| Crystal | Symmetry | Method | Normalized volume derivative of the magnetic moment, (V/M)(dM/dV) | Modulus of hydrostatic compression [GPa] |
|---|---|---|---|---|
| orthorhombic Sr₈MgIn₂ | Immm, orthorhombic | r2SCAN | 2.05 | 17.5 |